We ran PBEsol on CoNiGeSi (P21) and found that its enthalpy of formation is -0.42 eV per atom.